Computed values

When SrHfO3 (Pnma) is measured, the formation enthalpy is -426.26 kcal/mol, or -3.6969 eV/atom (298 K). Within r²SCAN, strontium hafnate [R-3] is found to have an E_f of -3.57 eV per atom.